At the r²SCAN level, PtNi<sub>4</sub>Fe [Cmmm, No. 65] shows a density of electronic states at ε<sub>F</sub> of 0.65 per eV per atom.

According to r²SCAN, L10 PtCo has a theoretical band gap with SOC of 0.00 eV. When PtCo (phase not stated) is measured, the band gap is 0 eV (metallic, no gap).

According to r²SCAN, YTa2Al4 [I4/mmm] has an interband part of Im ε(ω) at a photon energy of 0.5 eV of 24, an interband part of Im ε(ω) at a photon energy of 0.75 eV of 32, an interband part of Im ε(ω) at a photon energy of 1 eV of 35, an interband part of Im ε(ω) at a photon energy of 1.25 eV of 25, an interband part of Im ε(ω) at a photon energy of 1.5 eV of 20 and an interband part of Im ε(ω) at a photon energy of 2 eV of 20.

According to r²SCAN+U+rVV10, WLiKBr<sub>6</sub> [P-31c, No. 163] has a basal-plane hole effective mass of 2.7 mₑ and a c-axis hole effective mass of 5.0 mₑ.

At the r²SCAN level, ZnRu<sub>6</sub>Ti<sub>5</sub> [Immm, No. 71] (remark: metallic, and in good metals electrons carry most of the heat) shows a B/G of 2.18, a longitudinal wave velocity of 6.41 km s⁻¹, a transverse sound velocity of 3.42 km s⁻¹, an average speed of sound of 3.82 km s⁻¹, a θ<sub>D</sub> of 469 K and a κ<sub>L</sub>,min of 1.3 W/(m K).

According to r²SCAN+rVV10, C<sub>20</sub>H<sub>28</sub>CuNa<sub>2</sub>O<sub>26</sub> [C2/m, No. 12] has a magnitude of the Cu quadrupole coupling constant of 125 MHz and a highest nuclear quadrupole resonance frequency of copper of 63.9 MHz.

According to r²SCAN+U, PuFePbO<sub>5</sub> [C2/c, No. 15] has an effective mass of electrons along the crystallographic c axis of 23 mₑ.

At the r²SCAN level, Ba2Pd4Sn3Sb [P-4m2] shows a n(Ba 5p) per atom summed over filled states of 6.0, an E<sub>F</sub>-referenced center of mass of the occupied Ba 5p partial DOS of -13.54 eV, a n(Pd 4d) per atom summed over filled states of 9.4, an E<sub>F</sub>-referenced center of mass of the occupied Pd 4d partial DOS of -3.13 eV, a n(Sn 5s) per atom summed over filled states of 1.6 and an E<sub>F</sub>-referenced center of mass of the occupied Sn 5s partial DOS of -7.34 eV.